[PBEsol on HSE06 geometries] wurtzite GaN, Zn substitutional on Ga adjacent to the Ga vacancy (Zn_{Ga}–V_{Ga}), charge -1, spin 3/2, about C1 symmetry, nucleus: Ga with 4 N at 1.90 to 1.96 Å, 1.9 Å from the atom with the most spin (remark: the isotropic part lacks core polarization): isotropic hyperfine parameter a(⁶⁹Ga) = -31.8 MHz, b(⁶⁹Ga) (axial hf term, A∥ = a + 2b) = 0.60 MHz
[PBEsol on HSE06 geometries] beta-Ga2O3, Os substitutional on Ga (Os_{Ga}), charge +1, spin 1, on the Ga site with 6 O at a mean 2.00 Å, about Cs symmetry, nucleus: Ga with 6 O at 1.92 to 2.09 Å, 3.11 Å from the atom with the most spin, mean of 2 alike (remark: the isotropic part lacks core polarization): isotropic hyperfine parameter a(⁶⁹Ga) = -23.6 MHz, b(⁶⁹Ga) (axial hf term, A∥ = a + 2b) = 0.42 MHz